Computed values

## Pr<sub>2</sub>Rh<sub>3</sub>Ge<sub>5</sub> in Ibam, no. 72
r2SCAN results
mass density: 8.55 g/cm^3
energy above the lowest-energy combination of other phases: -18 meV/atom
Fermi-level density of states: 0.43 per eV per atom

## alpha-lanthanum metaborate
r2SCAN results
mass density: 4.20 g/cm^3
energy above the lowest-energy combination of other phases: 6 meV/atom
cohesive energy (E<sub>coh</sub>): 6.93 eV atom⁻¹
experiment: density = 4.18 g/cm³ (monoclinic, single crystal)

## PbPtS<sub>2</sub> in Cmc2<sub>1</sub>, no. 36
r2SCAN results
mass density: 7.72 g/cm^3
cohesive energy (E<sub>coh</sub>): 4.07 eV atom⁻¹

## ThPtGe3 in I4mm
r2SCAN+rVV10 results
mass density: 10.94 g/cm^3
energy above the lowest-energy combination of other phases: 108 meV/atom
cohesive energy (E<sub>coh</sub>): 5.57 eV atom⁻¹
Fermi-level density of states: 0.33 per eV per atom

## copper dichromate in C2/c, no. 15
r2SCAN+U results
mass density: 3.03 g/cm^3
energy above the lowest-energy combination of other phases: 10 meV/atom

## Pr<sub>3</sub>FeAl<sub>3</sub>Si<sub>2</sub> in P-62m, no. 189
r2SCAN results
mass density: 5.35 g/cm^3
Fermi-level density of states: 0.259 per eV per atom

## Sr<sub>2</sub>Pt<sub>2</sub>Cd in Immm, no. 71
r2SCAN results
mass density: 9.03 g/cm^3
energy above the lowest-energy combination of other phases: 1 meV/atom
cohesive energy (E<sub>coh</sub>): 4.01 eV atom⁻¹
Fermi-level density of states: 0.45 per eV per atom

## Au<sub>2</sub>ZrSn in Fm-3m, no. 225
r2SCAN results
mass density: 12.55 g/cm^3
cohesive energy (E<sub>coh</sub>): 4.30 eV atom⁻¹
Fermi-level density of states: 0.349 per eV per atom

## MoAl<sub>12</sub> in Im-3, no. 204
r2SCAN results
mass density: 3.26 g/cm^3
energy above the lowest-energy combination of other phases: 15 meV/atom
cohesive energy (E<sub>coh</sub>): 3.86 eV atom⁻¹
Fermi-level density of states: 0.27 per eV per atom
experiment: density = 3.28 g/cm³ (pycnometric)

## Er<sub>2</sub>NiSb<sub>2</sub> in P-4m2, no. 115
r2SCAN results
mass density: 8.81 g/cm^3
energy above the lowest-energy combination of other phases: 31 meV/atom
Fermi-level density of states: 0.14 per eV per atom

## LaIr in Cmcm
PBE results
mass density: 11.33 g/cm^3
cohesive energy (E<sub>coh</sub>): 6.44 eV atom⁻¹
Fermi-level density of states: 0.24 per eV per atom

## NbIr3 in Pm-3m
r2SCAN results
mass density: 18.75 g/cm^3
energy above the lowest-energy combination of other phases: 9 meV/atom
cohesive energy (E<sub>coh</sub>): 7.63 eV atom⁻¹
Fermi-level density of states: 0.31 per eV per atom
experiment: density = 18.8 g/cm³ (L12)